Cr2GaN (space group P63/mmc), Al substituting for Cr, 1 in 16 by DFT (r2SCAN) (remark: doubtful) => mean density of states in a window of roughly ±0.4 eV centred on E_F 0.433 states/eV per atom, maximum local spin moment 2.364 Bohr magnetons
V6TeSe3 (space group Amm2) by vdW-DF3-opt2 => mean density of states in a window of roughly ±0.4 eV centred on E_F 0.775 states/eV per atom
trigonal ZrHf₃C₂Te₂ (space group P3m1, no. 156) by DFT (r2SCAN) => mean density of states in a window of roughly ±0.4 eV centred on E_F 0.227 states/eV per atom
cubic InAgAuCa (space group F4̄3m, no. 216) by HISS => mean density of states in a window of roughly ±0.4 eV centred on E_F 0.314 states/eV per atom
YScTi2V2Ir4 (space group C222) by WC => mean density of states in a window of roughly ±0.4 eV centred on E_F 0.803 states/eV per atom
monoclinic Ga₂Ti₂Y₂B (space group C2/m, no. 12) by DFT-LDA => mean density of states in a window of roughly ±0.4 eV centred on E_F 1.013 states/eV per atom
Magnéli phase Ti₄O₇, vanadium-for-titanium substitution (site 4 of 4), 1 in 16 by hybrid DFT (HSE06) (remark: doubtful: the cell isn't fully relaxed) => mean density of states in a window of roughly ±0.4 eV centred on E_F 0.009 states/eV per atom, net spin magnetization integrated over the cell 9 Bohr magnetons, maximum local spin moment 2.183 Bohr magnetons
trigonal Bi₂Sn₄Cu₅Au (space group P3m1, no. 156), Sb_Bi center (next to 6 Cu), 1 in 6 by DFT (PBEsol) => mean density of states in a window of roughly ±0.4 eV centred on E_F 0.393 states/eV per atom